* LuSc2S4 (C2/m): BEEF-vdW theoretical energy gap 0.0 eV
* Br₅ClZr₂ (Amm2): HSE06+D3(BJ) theoretical energy gap 1.0 eV
* MoN₃W₂ (Cm): PET-MAD-S 1.6 (machine-learned potential) lowest zone-centre optic mode frequency (negative when imaginary) 117.6 cm^-1
* CaIrP (P-6m2): GGA-PBEsol near-Fermi-level density of states (DOS, window half-width ≈ 0.2 eV) 0.654 states/eV per atom, mean Fermi speed 5.145 10⁵ m/s, direction-averaged ωp 5.891 eV, in-plane Drude plasma frequency 7.002 eV, Drude plasma energy ħω_p along the c axis 2.458 eV, direction-averaged ρλ 10.28 10⁻¹⁶ Ω m²